First-principles data

Sr2Hf2(O2)F10 in C2/m; BSE on r²SCAN; linear dichroism at the O 1s absorption edge 17.22 Mb; E_CBM − E_peak for the first O K-edge XANES peak (BSE) 6.0 eV